Simulation summary

formula	space group	case	method	remark	substitution energy [eV]
Al6P5As	C222	Cd on the Al site (Cd(Al)) (next to 1 As and 3 P), 1 in every 24 substituted	r2SCAN meta-GGA	-	2.22
h-MnLiBO3	-	Pb on the Li site (Pb(Li)), 1 in every 6 substituted	r2SCAN meta-GGA	not the ground state	5.36
Au	Fm-3m	As substituting for Au, 1 in 27	r2SCAN+SOC	-	0.80
Ba4SiCl4	C2/m	K on the Ba site (K(Ba)) (next to 4 Cl and 2 Si), 1 in every 12 substituted	r2SCAN+D4	doubtful	1.10
HfZr2TaSe8	C2/m	P substituting for Se (site 4 of 4), 1 in 16	HSE06+D3(BJ)	doubtful: it includes the strain energy of another functional's geometry	1.91
HgCu2SiS2Se2	Fmm2	Fe on the Si site (Fe(Si)), 1 in every 4 substituted	r2SCAN+rVV10	-	0.85
AlGa4N5	Imm2	C on the N site (C(N)) (next to 4 Ga), 1 in every 25 substituted	r2SCAN meta-GGA	-	3.79
δ-Ni2Al3	P-3m1	Mo on the Ni site (Mo(Ni)), 1 in every 12 substituted	PET-OMat-S (machine-learned potential)	-	2.88
Au4Hf2ZrSn4	Fmm2	Zn substituting for Sn (site 1 of 2), 1 in 12	DFT (PBEsol)	-	1.67
pyrite-type PbO2	-	Nb on the Pb site (Nb(Pb)), 1 in every 16 substituted	r2SCAN-L	doubtful: it includes the strain energy of another functional's geometry	-6.81
ZrTe	-	Cl substituting for Te in a sheet, 1 in 18	SevenNet-l3i5 (machine-learned potential)	-	-0.69
beta-MgMoO4	C2/m	Cd substituting for Mo (site 1 of 2), 1 in 4	DFT (PBEsol)	-	10.87
CoPtO2	R-3m	W on the Pt site (W(Pt)), 1 in every 7 substituted	vdW-DF-cx	doubtful: it includes the strain energy of another functional's geometry	0.01
Ag2GeTe3	Cc	Si on the Ge site (Si(Ge)), 1 in every 6 substituted	DFT (PBEsol)	-	-0.02
gamma-MoC	-	Sn on the Mo site (Sn(Mo)), 1 in every 18 substituted	DFT (PBEsol)	-	5.24
antiferrodistortive TiSrO3	-	Zn on the Ti site (Zn(Ti)), 1 in every 8 substituted	HSE06 hybrid DFT	doubtful: it includes the strain energy of another functional's geometry	10.70
C54 Al2Ru	-	Ag on the Al site (Ag(Al)), 1 in every 16 substituted	r2SCAN meta-GGA	-	2.87
CoMn3	P63/mmc	Mo on the Mn site (Mo(Mn)), 1 in every 18 substituted	DFT (PBEsol)	-	0.75
4H-ZnS	-	Pt on the Zn site (Pt(Zn)) (site 1 of 2), 1 in every 16 substituted	r2SCAN+rVV10	-	3.31
Bi2Sb2S3	R-3m	Pb substituting for Sb, 1 in 8	r2SCAN+D3(BJ)	-	0.58
Bi2Si3O9	P63/m	Gd on the Bi site (Gd(Bi)), 1 in every 4 substituted	DFT (PBEsol)	-	-5.53
wolframite-type TaGaO4	-	Na on the Ta site (Na(Ta)), 1 in every 8 substituted	HSE06 hybrid DFT	doubtful: it includes the strain energy of another functional's geometry	14.15
MnNb2Ta2	I4/mmm	W on the Ta site (W(Ta)), 1 in every 10 substituted	r2SCAN+SOC	doubtful: it includes the strain energy of another functional's geometry	0.36
Sn2Zn2PAs3	C2	S on the P site (S(P)), 1 in every 4 substituted	DFT (PBEsol)	doubtful	-0.09